DFT results

Within rev-vdW-DF2, Ir(Me-amd)(CO)2 adsorbed on Ir(111) precovered with 15.5 Zn per nm² (1.61 nm² cell, Me-amd: N,N'-dimethylacetamidinate) is found to have a C–O bond length in the adsorbate of 1.16 angstrom.